DFT results

r²SCAN predicts that a Li-for-Mg substitution paired with an Al-for-Mg substitution in rock salt magnesium monoxide (most favourable atomic arrangement for each defect charge) (remark: not checked against measurements) has an algebraically smallest eigenvalue of P_ij, the elastic dipole tensor, in the 0 charge state (positive if the crystal expands) of -5.8 eV, a P_2 (q = 0), elastic dipole tensor eigenvalue with P_1 ≤ P_2 ≤ P_3 (positive for expansion) of -4.7 eV and a largest principal value of the elastic dipole tensor in charge state 0 (positive for lattice expansion) of -4.6 eV.

r²SCAN predicts that a P-for-N substitution paired with a Mn-for-Ga substitution in α-gallium mononitride (most favourable atomic arrangement for each defect charge) (remark: not checked against measurements) has an algebraically smallest eigenvalue of P_ij, the elastic dipole tensor, in the 0 charge state (positive if the crystal expands) of 10.0 eV, a P_2 (q = 0), elastic dipole tensor eigenvalue with P_1 ≤ P_2 ≤ P_3 (positive for expansion) of 20.9 eV and a largest principal value of the elastic dipole tensor in charge state 0 (positive for lattice expansion) of 20.9 eV.